Calculations on cubic BaSnO3 (space group Pm-3m, No. 221) with PET-OMat-S (machine-learned potential) yield a bulk modulus of 133 GPa. Measurements on it find a bulk modulus of 145.87 GPa (ceramic, 298 K, 95% dense, derived from measured E and G).

With DFT (LDA), we obtain for the hafnium aluminum carbide Hf3AlC (space group Pm-3m, No. 221) a theoretical E_gap of 0.00 eV.

Calculations on ordered Sr0.5Ca0.5TiO3 (space group P4mm, No. 99) with PW91 yield a me* of 0.61 mₑ.

Calculations on the magnesium nickel titanium oxide MgNiTi4O8 (space group F-43m, No. 216) with rSCAN (remark: doubtful: it includes the strain energy of another functional's geometry) yield a formation enthalpy of -2.89 eV/atom.